At the LAK + defect scattering theory level, Nb at the Ni position in orthorhombic nickel monosilicide (NiSi) (space group Pnma) (remark: not checked against measurements) shows a residual resistivity in the dilute limit (averaged over directions) of 34.9 μΩ cm per at.%.

At the r²SCAN+rVV10 level, Y dopant on the Al sublattice at the (21-30)-plane 180° domain wall in wurtzite AlN (IDB*, 1 kink/2½ cells, kinks shift with the DW step, ε_biaxial = -2% ⊥ polar axis, q = 0, 1 defect/81 Å² of DW) shows a shortest bond of Y (at its best place at the wall) of 2.14 Å, a Bader charge of Y (at its best place at the wall) of 1.95 e, a shortest bond of Y (in its preferred domain) of 2.14 Å and a Bader charge of Y (in its preferred domain) of 1.95 e.

According to r²SCAN+rVV10, N2O adsorbed on the clean InP(110) surface (molecular adsorbate, areal density 0.68 nm⁻²) (remark: at best metastable, as a reacted form is lower in r2SCAN+rVV10) has a deformation energy of the surface of 0.01 eV, a deformation energy of the adsorbate of 0.00 eV, an interaction energy of the deformed adsorbate and surface of -0.40 eV, a nonlocal dispersion term of the adsorption energy of -0.14 eV, a zero-point energy change on adsorption of 0.02 eV and a highest harmonic wavenumber of the adsorbate of 2370 cm-1.

At the ωB97M-V without VV10//ωB97X-D3(BJ) level, gaseous C2F2 (name: difluoroacetylene) shows a dipole moment of 0.00 D and a mean static electronic polarizability of 3.61 Å³.

According to LAK + Boltzmann transport with a constant relaxation time, Rh3Se8 (space group R-3) (r2SCAN structure) (remark: the same calculation in r2SCAN missed its lab check on Hall coefficients for a constant mean free path; so anisotropic that a polycrystal's value can lie far from the mean) has an ordinary weak-field Hall coefficient at 295 K (negative if electron-like) (field along a) of -4.30 ×10⁻¹⁰ m³/C, an ordinary weak-field Hall coefficient at 295 K (negative if electron-like) (field along c) of -12.4 ×10⁻¹⁰ m³/C and an ordinary weak-field Hall coefficient at 295 K (negative if electron-like) (averaged over directions) of -7.01 ×10⁻¹⁰ m³/C.

According to HSE06 on r²SCAN geometries, an O atom (bonded to 1 Ga and 2 Zn; 3.41 Å from the defect) at an O vacancy holding two H (charge +2; as one H on metal and a hydroxyl; the missing O was bonded to 3 In; nearest metals In at 2.1 Å, In at 2.5 Å, Zn at 2.8 Å, In at 2.9 Å and Zn at 3.4 Å) in non-crystalline In–Ga–Zn oxide with [In]:[Ga]:[Zn] = 4:2:3 (remark: such values missed their lab check; a learned potential made the glass) has a quadrupole coupling C_Q of ¹⁷O of 4.51 MHz.

At the HSE06 hybrid DFT level, a Ga atom (bonded to 4 N at 1.94 to 1.95 Å; 6.1 Å into the GaN from the interface at the Ga face (0001) of GaN) in a stack of Al2SiO5 on (0001) GaN (remark: one small model of the interface) shows an intrinsic-atomic-orbital (IAO) charge of Ga (ground state) of 0.85 e.

At the r²SCAN+rVV10 level, one He atom in a-GeS2 (bottleneck of one cell, d(center–nearest atom) = 2.38 Å in the unperturbed host, guest–host d_min = 2.63 Å for He···S) (remark: a learned potential made the glass; a lower path may be missing) shows a length of the hop over the barrier of 6.4 Å, a largest net move of an atom of the glass in the hop over the barrier of 0.1 Å, a barrier of that single hop from its shallower side (at coarser settings) of 0.19 eV and a barrier of that single hop from its deeper side (at coarser settings) of 0.20 eV.

At the B2GP-PLYP-D3(BJ)//ωB97X-D3(BJ) level, the Rh(CO)⁻ + PH3⁺ ion-pair channel of gas-phase Rh(CO)(PH3) under electron impact (remark: not checked against measurements) shows a thermochemical threshold energy at 0 K of 9.63 eV.

According to a collision-limit estimate on PBE0-D3(BJ), the gas-phase reaction Si(SiH3)Cl3 → Si(SiH3)Cl2 + Cl (remark: not checked against measurements) has a log10 of an upper bound on the high-pressure rate constant in s⁻¹ (200 °C) of -30.6, a log10 of an upper bound on the high-pressure rate constant in s⁻¹ (300 °C) of -22.2 and a log10 of an upper bound on the high-pressure rate constant in s⁻¹ (400 °C) of -16.3.

According to r²SCAN+rVV10, Pt_2 on Ru(0001)-(2×2)-O (0.25 ML, hcp sites) (most stable configuration found, no reaction with the surface) (remark: this method missed its lab check; rests on an intact structure that is metastable against reacting with the surface; the slab's magnetism may be an artefact) has a binding energy per atom against isolated adatoms (positive if bound) of 0.13 eV, an energy to detach one atom as an isolated adatom of 0.26 eV, an energy per atom relative to the bulk metal of 1.09 eV and a binding energy per atom against free atoms (positive if bound) of 5.02 eV.

At the rev-vdW-DF2 level, the reaction ScI3* → ScI2* + I* on Sc/Si-terminated ScSi(010) (axes c < a < b) (remark: this method missed its lab check) shows an activation barrier from the adsorbed reactant of 0.78 eV and an energy of the transition state relative to the gas-phase reactant of -3.44 eV.